First-principles data

1. Zr2Al in I4/mcm: v2-sregTM density of states within about 0.2 eV of the Fermi energy 1.143 states/eV per atom
2. orthorhombic ordered In0.2Al0.8Sb in Imm2, under biaxial strain of +3% in the (001) plane: r2SCANh calculated E_gap 1.43 eV
3. orthorhombic SbSF in Pnma: r2SCAN+D3(BJ) density 5.106 g/cm^3, ⟨d_NN⟩ 2.367 Å, a-axis length 6.893 Å, cell length b 3.766 Å, cell parameter along the c axis 8.660 Å, average bond length from Sb to its 6 closest atoms 2.575 Å
4. tetragonal TiPbO3 in P4mm: GW (G₀W₀@PBEsol) calculated E_gap 3.76 eV
5. trigonal ordered Sc0.125Al0.875N in P3m1: r²SCAN (remark: without LO-TO splitting) ω_max(Γ) 873 cm-1
6. orthorhombic GaRuAl in Cmcm: HSEsol (remark: doubtful) calculated minimum direct band gap 0.789 eV
7. cubic W4ZrSc in F-43m, under biaxial strain of -1.5% in the (111) plane: HSE cell volume per atom 18.0 Å^3/atom
8. hexagonal YMg2 in P6/mmm: GGA-PBEsol a-axis length 5.184 Å, cell parameter along the c axis 3.273 Å, density 2.997 g/cm^3, ⟨d_NN⟩ 3.087 Å
9. orthorhombic ordered In0.5Ga0.5P in Cmmm: r2SCAN+D3(BJ)-ATM cell volume per atom 23.9 Å^3/atom
10. K2NaBr3 in Immm: GGA-PBEsol formation energy per atom -1.78 eV/atom
11. orthorhombic AgSbSe2S in Cmc21: r²SCAN formation energy per atom -0.06 eV/atom
12. rhombohedral ordered Mg0.2Hg0.2Zn0.6S in R3m: HSE calculated minimum direct band gap 1.990 eV
13. tetragonal IrLiK2Cl6 in I4/m, using the Rb2LiIrCl6 cell parameters: HSE12s calculated minimum direct band gap 3.462 eV
14. trigonal HgLiCsF6 in P312: DFT-LDA formation energy per atom -2.02 eV/atom
15. rhombohedral ordered Mg0.5Zn0.5S0.625Se0.375 in R3m: GGA-PBEsol long-wavelength index of refraction (isotropic average) 2.324
16. tetragonal Cu8Ge in I4/mmm: r2SCAN+D3(BJ) formation energy per atom 0.00 eV/atom